Computed values

0.25 ML O(hcp)/Ru(0001)-(2×2), C atom (bonded to 3 H and C; 2.4 Å above the adsorbate-free surface's top heavy atom) of intact adsorbed C2H6, coverage 0.99 per nm²
functional: PBEsol ΔSCF on r2SCAN+rVV10 geometries
remark: not checked against measurements
ΔBE(C 1s) vs. C bonded to 3 H and C in C₂H₆(g) after adding Φ of the adsorbate-free surface: -1.16 eV

amorphous SiO2 with 4.1 OH per nm², C atom (in a molecule with no bond to the surface; bonded to 3 H and O) of intact adsorbed MeOH, coverage 0.69 per nm²
functional: PBEsol ΔSCF on r2SCAN+rVV10 geometries
remark: not checked against measurements; one small patch, and a learned potential made the glass; the surface is metastable, as it has a lower form
shift in carbon 1s binding energy from that of C bonded to 3 H and O in methanol vapor: -0.38 eV

pristine molybdenum (110) substrate, C atom (bonded to 3 H and C) of intact adsorbed MeCHO, coverage 0.89 per nm²
functional: RPBE ΔSCF on r2SCAN+rVV10 geometries
remark: not checked against measurements
core-level C 1s binding-energy shift (relative to C bonded to 3 H and C in gaseous MeCHO, after adding the adsorbate-free surface's work function): -2.24 eV